Computed values

3C-SiC(111) Si face with a mixed CN/Sb (2:1) termination at a strain of −1% by DFT (PBEsol) => reaction energy for surface grafting 0.469 eV per site
⅔ I + ⅓ CN on Si(111) at −2% strain by our DFT code (LDA) => reaction energy for surface grafting -0.483 eV per site, electron affinity energy 5.62 eV
Si(111) surface with 2/3 ML of H and 1/3 ML of I at a strain of −2.3% by our DFT code (LDA) => reaction energy for surface grafting -0.285 eV per site, ionization potential 4.84 eV, electron affinity energy 4.62 eV
CH₃/SiH₃-functionalized Si(111) surface (coverages of ⅔ and ⅓, respectively) at a strain of +1.2% by our DFT code (LDA) => reaction energy for surface grafting 0.125 eV per site, ionization potential 4.30 eV
⅓ H + ⅓ OH + ⅓ SH on Si(111) at +2% strain by DFT (PBEsol) => reaction energy for surface grafting -0.333 eV per site
F on the Si face of 3C-SiC(111) by VASP (PBE) => reaction energy for surface grafting -1.13 eV per site, ionization potential 8.45 eV
(111) diamond surface with 2/3 ML F and 1/3 ML H coverage at a strain of −1.2% by DFT (PBEsol) => reaction energy for surface grafting 0.701 eV per site
3C-SiC(111) C face strained by +2.5% and fully capped with CN and SiH₃ groups in a 2:1 ratio by DFT (PBEsol) => reaction energy for surface grafting 0.890 eV per site
NH₂/CN-functionalized Ge(111) surface (coverages of ⅔ and ⅓, respectively) at a strain of +1% by DFT (PBEsol) => reaction energy for surface grafting 0.111 eV per site
Ge(111) with mixed As/CN/P termination (1/3 ML each) under +0.5% strain by DFT (PBEsol) => reaction energy for surface grafting 0.298 eV per site
Ge(111) surface with 2/3 ML of H and 1/3 ML of F at a strain of +1% by VASP (PBE) => reaction energy for surface grafting -0.125 eV per site, ionization potential 5.28 eV, electron affinity energy 5.28 eV
CF₃-terminated Ge(111) by our DFT code (LDA) => reaction energy for surface grafting 0.769 eV per site, ionization potential 5.79 eV
⅓ H + ⅓ N + ⅓ OH on the C face of 3C-SiC(111) by VASP (PBE) => reaction energy for surface grafting 0.0587 eV per site, ionization potential 5.28 eV, electron affinity energy 3.93 eV
⅓ CN + ⅓ F + ⅓ P on the C face of 3C-SiC(111) at −0.7% strain by DFT (PBEsol) => reaction energy for surface grafting 0.582 eV per site
⅔ H + ⅓ OH on Si(111) at −2% strain by VASP (PBE) => reaction energy for surface grafting -0.151 eV per site, ionization potential 4.32 eV, electron affinity energy 3.96 eV
(111)-oriented germanium with a mixed monolayer (⅓ SH, ⅔ H) under an applied strain of −1.5% by VASP (PBE) => reaction energy for surface grafting -0.110 eV per site, ionization potential 4.48 eV, electron affinity energy 4.40 eV
equimolar monolayer of CF₃, fluorine and nitrogen on the silicon (111) surface under a strain of +3% by DFT (PBEsol) => reaction energy for surface grafting 0.742 eV per site
CH₃/As-functionalized Si(111) (CH₃:As = 2:1, ε = −3%) by VASP (PBE) => reaction energy for surface grafting 0.0221 eV per site, electron affinity energy 3.53 eV
Si-face 3C-SiC(111) with mixed F/H/NH₂ termination (1/3 ML each) by our DFT code (LDA) => reaction energy for surface grafting -0.601 eV per site, ionization potential 5.55 eV, electron affinity energy 4.24 eV
OH-functionalized Ge(111) surface strained by +1% by our DFT code (LDA) => reaction energy for surface grafting -0.0279 eV per site, ionization potential 5.82 eV, electron affinity energy 5.82 eV
carbon face of cubic (3C) SiC(111) strained by +0.8% with nitrogen on two thirds of the sites and CH₃ on the rest by VASP (PBE) => reaction energy for surface grafting -0.411 eV per site, ionization potential 4.98 eV, electron affinity energy 3.68 eV
C face of 3C-SiC(111) with 2/3 ML of H and 1/3 ML of Cl by DFT (PBEsol) => reaction energy for surface grafting 0.287 eV per site
Si(111) with mixed Cl/H/SiH₃ termination (1/3 ML each) under −2% strain by DFT (PBEsol) => reaction energy for surface grafting -0.270 eV per site
Si-terminated 3C-SiC(111) surface fully covered with As, H and NH₂ in a 1:1:1 ratio (ε = −3%) by DFT (PBEsol) => reaction energy for surface grafting 0.317 eV per site